DFT results

formula & theory & remark & result \\
\hline
Nb/AlAs(001) & r2SCAN with HSE06 band edges & this method failed a lab check: a barrier's change between two contacts on one III–V crystal; this method failed a lab check: a barrier's change between two nitrides or other such compounds on Si or Ge & barrier height ΦBn 0.88 eV; barrier height ΦBp 1.11 eV \\
1L-WS2/ZrSiS & r2SCAN+rVV10 & - & ideal work of separation (unrelaxed) 0.293 J m-2; interlayer distance 3.324 angstrom; work function Φ of the contact 4.840 eV; ΔE_vac on adding the sheet 0.060 eV \\